According to PET-MAD-S 1.6 (machine-learned potential), a neutral Zn-on-Ge antisite in Ag2ZnGeTe4 (I-42m) (32-atom cell, from the pure elements) has a defect formation energy of -0.6 eV.
At the PET-MAD-S 1.6 (machine-learned potential) level, neutral V_{Mg} (14-fold site) in Mg3ZrPd4 (P4/mmm) (32-atom simulation cell, with respect to the elemental phases) shows a defect formation energy of 2.1 eV.
At the LDA level, neutral P_{i} in In2AlP3 (Pm) (24-atom simulation cell, with respect to the elemental phases) (remark: doubtful: it includes the strain energy of another functional's geometry) shows a defect formation energy of 2.5 eV.
According to BEEF-vdW, neutral B_{i} in BaAgZn2 (R-3m) (32-atom simulation cell, with respect to the elemental phases) (remark: doubtful: it includes the strain energy of another functional's geometry) has a defect formation energy of 1.5 eV.
At the HSE06 level, a neutral N interstitial in HfTiN2 (P63/mmc) (32-atom cell, from the pure elements) (remark: doubtful: it includes the strain energy of another functional's geometry) shows a defect formation energy of 3.8 eV.
At the r2SCAN level, neutral Te_{i} in MgZn6Te7 (R3m) (42-atom simulation cell, with respect to the elemental phases) shows a defect formation energy of 1.9 eV.
At the LDA level, neutral S_{In} (site 3 of 4) in ordered In0.5Ga0.5S0.125Se0.875 (Cm) (48-atom simulation cell, with respect to the elemental phases) (remark: doubtful: it includes the strain energy of another functional's geometry) shows a defect formation energy of 2.2 eV.
At the optPBE-vdW level, neutral Sb_{Te} in USbTe (P4/nmm) (24-atom simulation cell, with respect to the elemental phases) (remark: doubtful: it includes the strain energy of another functional's geometry) shows a defect formation energy of 0.9 eV.
At the r2SCAN+rVV10 level, neutral V_{Sr} (6-fold site) in Sr4SnO6 (R-3c) (44-atom simulation cell, with respect to the elemental phases) (remark: doubtful: it includes the strain energy of another functional's geometry) shows a defect formation energy of 8.0 eV.
At the vdW-DF-cx level, a neutral Ga vacancy (site 1 of 2) in Mg3Ga2GeO8 (Cm) (28-atom cell, from the pure elements) (remark: doubtful: it includes the strain energy of another functional's geometry) shows a defect formation energy of 8.8 eV.
At the N12 level, a neutral H interstitial in YPd6Al (P4/mmm) (32-atom cell, from the pure elements) (remark: doubtful: it includes the strain energy of another functional's geometry) shows a defect formation energy of -0.4 eV.
At the PET-OMat-S (machine-learned potential) level, neutral V_{La} (next to 10 Pt and 8 Zn) in La2Pt5Zn5 (Pmmm) (24-atom simulation cell, with respect to the elemental phases) shows a defect formation energy of 4.4 eV.
At the MACE-MPA-0 (machine-learned potential) level, neutral B_{P} in B2NP (P-4m2) (64-atom simulation cell, with respect to the elemental phases) (remark: doubtful: it relaxed to a cell whose proportions differ from the given one's by over 8%) shows a defect formation energy of 0.0 eV.
At the PET-OMat-S (machine-learned potential) level, neutral V_{Zn} (site 5 of 5) in ordered ZnSe0.6Te0.4 (R3m) (40-atom simulation cell, with respect to the elemental phases) shows a defect formation energy of 2.2 eV.
According to r2SCAN, neutral V_{Ge} (next to 4 Ir and 5 Ni) in IrNi3Ge2 (Pmc21) (24-atom simulation cell, with respect to the elemental phases) has a defect formation energy of 2.4 eV.
At the WC level, a neutral Cs vacancy in Cs2SnHgBr6 (R-3) (30-atom cell, from the pure elements) (remark: doubtful: it includes the strain energy of another functional's geometry) shows a defect formation energy of 4.4 eV.